At the PBEsol+SOC level, ordered Ti2Mo0.5W0.5Cr3 (I4/mmm) (remark: doubtful: it includes the strain energy of another functional's geometry) shows a ΔH_mix relative to Ti2WCr3 (P4/mmm) and Ti2MoCr3 (P4/mmm) of -11.92 meV per atom.